Compound, System, Functional, Remark, Result
"Pt(111) surface carrying 30.0 adsorbed oxygen atoms per nm², with no termination before adsorption", "reaction 1/2 O2(g) → O(surface), 0.80 nm² cell", r²SCAN+rVV10, "this method missed its lab check; a rebuilt layer, which a real surface needn't reach; r2SCAN+rVV10's magnetism here may be an artefact", mean reaction energy (from zero up to this coverage) -0.89 eV; mean reaction energy (from 22.5 per nm² up to this coverage) -0.99 eV
reaction MoO(Cp)* → Mo(Cp)* + O* on Mo(321), -, r²SCAN+rVV10//rev-vdW-DF2, the same calculation in rev-vdW-DF2 missed its lab check, activation barrier from the adsorbed reactant 0.46 eV